Calculated properties

Task: estimate the r2SCAN result for CaCuAg (P6̄m2).
Answer: density of states at the Fermi level 0.37 per eV per atom

Q: What does r2SCAN give for Sc₅Ru₆Sn (Cmmm)?
A: The density of states at the Fermi level is 0.73 per eV per atom.

Task: estimate the r2SCAN result for Sc₂Mo₂C₃ (C2/m).
Answer: density of states at the Fermi level 0.26 per eV per atom

Q: What does r2SCAN give for SrSn (Cmcm)?
A: The density of states at the Fermi level is 0.38 per eV per atom.

Q: What does r2SCAN give for SmCu₄Ag (F4̄3m)?
A: The density of states at the Fermi level is 0.48 per eV per atom.

Q: What does r2SCAN give for Ni₂Cu₃Zn₃ (Pmmm)?
A: The density of states at the Fermi level is 0.40 per eV per atom.

Task: estimate the r2SCAN result for BaNiIn₃ (I4mm).
Answer: density of states at the Fermi level 0.60 per eV per atom

Q: What does r2SCAN give for SrPtSn (P6̄2m)?
A: The density of states at the Fermi level is 0.41 per eV per atom.